Crystal & Symmetry & Case & Theory & Remark & Result \\
\hline
Ta & P4$_2$/mnm & B interstitial (B$_{\mathrm{i}}$), under 1 bar each of B2H6 and H2, if no compound forms & PBEsol on rescaled r2SCAN geometries & the same calculation in r2SCAN missed its lab check on heats of solution; beyond the dilute limit, so only a formal value & log10 of the solubility in B atoms per host atom (100 °C) 11.3; log10 of the solubility in B atoms per host atom (400 °C) 8.3; log10 of the solubility in B atoms per host atom (800 °C) 7.1 \\
vanadium nitride V$_2$N & P-31m & B interstitial (B$_{\mathrm{i}}$), under 1 bar each of B2H6 and H2, if no compound forms & PBEsol on rescaled r2SCAN geometries & not checked against measurements; the lowest interstitial has a host atom off its site, which may take a high barrier to reach; in the undisturbed crystal it would dissolve less, bind to vacancies more strongly and perhaps move faster & log10 of the solubility in B atoms per host atom (100 °C) -2.6 \\